Simulation summary

Hg2ZnAu6Pt3 [Cmm2, orthorhombic], -2% isotropic strain within the (100) plane by PET-OMat-S (machine-learned potential) (remark: without LO-TO splitting) → highest zone-center phonon 161 cm⁻¹